[rSCAN] NiRu in P4/mmm: DOS near E_F (about ±0.2 eV) = 1.230 states/eV per atom, average Fermi velocity = 4.099 10⁵ m/s
[DFT (PBE)] Li4Co3Si in R32: volume per atom = 12.7 Å³ per atom
[PW91] orthorhombic MnCoPtNi in Pmmm: DOS at E_F = 0.928 states/eV per atom, average Fermi velocity = 2.998 10⁵ m/s, spin polarization near E_F = 39.36 %, maximum atom-resolved spin moment = 2.780 μB
[rVV10] rhombohedral GeSi2C2 in R3m: formation energy = 0.08 eV per atom
[BLYP] YTe2I2, 2D sheet: conduction band minimum below the vacuum level = 4.28 eV
[revPBE] wurtzite SiGe in P63mc: calculated minimum vertical band gap = 0.378 eV
[DFT (PBEsol)] FeGa2Se4 in I-42m: net magnetization = 0.57 μB/atom
[DFT (PBEsol)] orthorhombic CaBr2, biaxially strained by -1.2% in the (100) plane: distance from calcium to the furthest atom in its first coordination sphere = 2.888 Å, lattice strain Δd/d_0 of the (100) planes = 1.380 %
[PET-MAD-S 1.6 (machine-learned potential)] Li6Pb5Al in P3m1: C11 = 51.76 GPa, C12 = 21.44 GPa, C13 = 23.22 GPa, C33 = 56.10 GPa, C44 = -0.45 GPa
[DFT (PBE)] NaLiI6O16 in P-4, +0.8% biaxial strain in the (100) plane (remark: doubtful): effective mass of electrons = 1.22 m₀
[DFT (PBE)] orthorhombic BaSrHfSnO6 in Pmmm, uniaxial strain ∥ [010]: +1.6%: effective mass of electrons = 0.34 m₀
[revPBE] trigonal InBAl2N4 in P3m1: calculated minimum vertical band gap = 1.251 eV
[DFT (PBE)] orthorhombic Pb2ZrTiO6 in Pmm2, uniaxial ε_[100] = +1.5%, ε_⊥ = 0: calculated minimum vertical band gap = 2.252 eV
[DFT (PBEsol)] orthorhombic Ni3Au3Sn2 in Pmm2: density ρ = 13.35 g/cm3, average nearest-neighbor distance ⟨d_NN⟩ = 2.658 Å, unit-cell edge length a = 4.345 Å, unit cell dimension b = 5.711 Å, c-axis length = 5.033 Å, mean Au-site bond distance (CN = 12) = 2.837 Å
[MS2] orthorhombic ordered Si0.5Sn0.5 in Ama2 (remark: doubtful): DOS near E_F (about ±0.2 eV) = 0.044 states/eV per atom
[DFT-LDA] tetragonal InAgSi2O6 in I-42m: calculated band gap E_g = 0.18 eV
[DFT (PBEsol)] Bi2O3 in Fdd2, +2% biaxial strain in the (010) plane, other dimensions held (remark: doubtful): distance from oxygen to the furthest atom in its first coordination sphere = 2.260 Å
[DFT (PBE)] rhombohedral HfZr4CN4 in R-3m, uniaxial strain ∥ [0001]: +1.5%: calculated band gap E_g = 0.00 eV
[r2SCAN meta-GGA] tetragonal Tl2SbBi in P4/mmm, uniaxial strain ∥ [001]: +1%: DOS near E_F (about ±0.2 eV) = 0.483 states/eV per atom, average Fermi velocity = 6.738 10⁵ m/s
[r2SCAN meta-GGA] cubic MgIn in Pm-3m: DOS near E_F (about ±0.4 eV) = 0.347 states/eV per atom
[WC] trigonal GeBi4Te7 in P-3m1: calculated minimum vertical band gap = 0.370 eV; vs measured: band gap 0.21 eV (electrical resistivity)
[mBJ] AlScFe2O6 in R3: net magnetization = 0.00 μB/atom
[MS2] Ca3Pb in Pm-3m, +2% biaxial strain in the (110) plane, other dimensions held (remark: doubtful: the average over energy may be far from the value at the Fermi level itself, and can even change the other way): DOS near E_F (about ±0.2 eV) = 0.403 states/eV per atom, average Fermi velocity = 1.533 10⁵ m/s
[HSE03] Bi5SbS9, 2D sheet, under an in-plane biaxial strain of +2%: calculated band gap E_g = 1.12 eV